Computed values

a 4-atom Mn cluster on bare TiN(111), ending in Ti (lowest form found, unreacted with the surface) was studied in PBEsol (remark: the same calculation in r2SCAN+rVV10 missed its lab check; the slab's magnetism may be an artefact), where its cluster binding energy per atom vs. separated adatoms on the surface (positive = bound) equals 0.36 eV, its energy to remove one atom from the cluster as an isolated adatom equals 0.36 eV, its cluster binding energy per atom with respect to atoms in vacuum (> 0 if bound) equals 3.82 eV and its splitting energy into 2-atom + 2-atom adsorbed clusters equals 0.75 eV.